Computed values

NbPt2Se4STe [Cm] was studied in DFT (r2SCAN), where its mean distance from the Nb site to its 8 nearest neighbours equals 2.766 Å.

Within DFT (r2SCAN), monoclinic NbV8Mo [No. 12] is found to have a mean distance from the Nb site to its 8 nearest neighbours of 2.666 Å.

NbPtSe3Te [Cm] was studied in r2SCAN+D3(BJ), where its mean distance from the Nb site to its 8 nearest neighbours equals 2.762 Å.